Computed values

With rev-vdW-DF2, we obtain for Cs₂ZrBr₅I [I4mm] (+0.8% biaxial strain in the (100) plane) a strain energy per atom of 0.408 meV/atom and a mean in-plane stress (negative in compression) of 0.212 GPa.